{"compound": "cubic Fe3Ag", "space_group": "Pm-3m", "method": "PBE", "remark": "doubtful: it includes the strain energy of another functional's geometry", "mixing energy relative to Ag and Fe in the Fm-3m structure [meV atom⁻¹]": 154.0}